First-principles data

Ca2ZrTiO6 (space group P21/m, #11) was studied in r2SCAN, where its ρ equals 4.35 g cm⁻³, its decomposition energy (negative if stable) equals 24 meV/atom and its cohesive energy (E_coh) equals 6.66 eV per atom.
Within r²SCAN+rVV10, the (100) surface of Be2TeSe (space group P-4m2) is found to have an ionization potential (semilocal DFT) of 5.59 eV and an electron affinity (semilocal DFT) of 3.37 eV.
the Er5Tl3 (112) surface (space group I4/mcm, #140) was studied in r²SCAN+rVV10, where its surface formation energy equals 1.2 J m⁻².
The (0001) surface of BiAlTeO6 (space group P312) was studied in r²SCAN+rVV10, where its electron affinity (semilocal DFT) equals 2.15 eV and its ionization potential (semilocal DFT) equals 5.24 eV.
Within r²SCAN+rVV10, AgCuHgGeS4 (space group I-4) is found to have a shear modulus of 20 GPa and an elastic modulus of 56 GPa.
Within the study of doping limits (r²SCAN, against HSE06's band edges), Li2SiO3 (space group Cmc21, #36) is found to have an n-type Fermi-level pinning position below the conduction band edge of 0.92 eV, a p-type doping limit relative to the valence band maximum of 1.06 eV and a lesser of the p-type doping limit above E_V and the n-type doping limit below E_C of 0.92 eV.
Within r2SCAN, the MnCo7 (111) surface (space group Fm-3m, #225) is found to have a surface formation energy of 2.4 J m⁻².
Within the study of a defect (r²SCAN+rVV10, against HSE06's band edges, with one trapped carrier's self-interaction removed), Tl on Zn's site in CdZn2Se3 (space group Cc) is found to have a formation energy of the defect with the Fermi level at mid-gap, under growth conditions that favour it of 0.50 eV.
Within r2SCAN, Y15FeO16(O2)8 (space group Cm, #8) is found to have a heat of formation of -3.1 eV per atom.
the Hf2Nb2C3 (0001) surface (space group R-3m, #166) (sites: 2) was studied in the study of adsorption in the RPA (on RPBE's orbitals and structures), where its ΔE_RPA(top − best non-top site) for CO equals 0.85 eV.
CS2 (space group Cmce, #64) was studied in HSE06, where its computed E_g^dir equals 3.85 eV.
Within HSE06, Ca4YO(BO3)3 (space group Cm) is found to have a V/N of 12 Å³/atom.